[r2SCAN+rVV10] H2Se adsorbate on a hydroxylated monoclinic HfO2(-111) surface with terminal and bridging OH coverages of 2.3 and 2.3 per nm², respectively, non-dissociative adsorption, θ = 0.76 nm⁻² (remark: at best metastable, as a reacted form is lower in r2SCAN+rVV10): shortest bond from adsorbate Se to surface Hf = 3.03 Å, largest change in Se-H bond length on adsorption = 0.011 Å